DFT results

PBE+D3 gives LiHS (Ama2) (+6.75% shear strain between [001] and [010]) a total energy per atom referenced to zero strain of 5.787 meV atom⁻¹ and a shear stress τ of 1.800 GPa.